gas-phase dissociation TaCl5(PMe3)⁺ → TaCl5 + PMe3⁺
functional: ωB97M-V//ωB97X-D3(BJ)
remark: not checked against measurements
dissociation energy at 0 K: 0.35 eV

the gas-phase dissociation NH2OH⁺ → HONH + H⁺, parent molecule: hydroxylamine
functional: ωB97M-V//ωB97X-D3(BJ)
remark: not checked against measurements
dissociation energy at 0 K: 7.95 eV